Calculated properties

| compound | symmetry | theory | remark | formation energy from the elements [eV atom⁻¹] |
|---|---|---|---|---|
| orthorhombic VZrH3 | Cmcm | DFT (PBEsol) | doubtful: it includes the strain energy of another functional's geometry | -0.33 |